Simulation summary

Compound; Space group; System; Functional; Remark; Result
gas-phase dissociative ionization e⁻ + Zr(NMe2)4 → Zr(NMe2)3 + NMe2⁺ (rearranged) + 2 e⁻; -; -; ωB97M-V//ωB97X-D3(BJ); not checked against measurements; thermochemical threshold energy at 0 K 9.55 eV
amorphous ternary oxide containing gallium and zinc in a mole ratio of 1 to 5; -; "O atom (neighbours Ga at 1.84 Å (which has 4 O), Zn at 1.93 Å (4 O), Zn at 2.03 Å (5 O), Zn at 2.04 Å (4 O); 3.05 Å from the defect) at interstitial H (charge -1; as H on metal; nearest metals Zn at 1.7 Å, Zn at 1.8 Å, Zn at 2.9 Å, Zn at 3.0 Å and Ga at 3.1 Å)"; r²SCAN ΔSCF; "not checked against measurements; a learned potential made the glass; usually not the lowest form at this charge; without the cell's charged background, about 0.2 eV higher per unit of positive charge"; core-level O 1s binding-energy shift (relative to its element's mean in the defect-free film) 0.15 eV
CoSi₂ (cobalt disilicide); Fm3̄m, cubic; interstitial O diffusion, at the energy maximum along the 3D migration pathway, 2 Si and 1 Co around O, host Co pushed off regular sites; DFT (r2SCAN); -; "Bader charge of O -1.58 e; Bader volume of O 10.9 Å³"
amorphous form of Ga₂O₃; -; "Ga atom (bonded to 4 O; 2.39 Å from the defect) at an O vacancy holding two H (charge +2; as one H on metal and a hydroxyl; the missing O was bonded to 3 Ga; nearest metals Ga at 1.7 Å, Ga at 2.1 Å, Ga at 2.9 Å, Ga at 3.3 Å and Ga at 3.4 Å)"; DFT (r2SCAN); "such values missed their lab check; a learned potential made the glass"; "quadrupole coupling C_Q of ⁷¹Ga 32.1 MHz; field-gradient asymmetry η 0.11"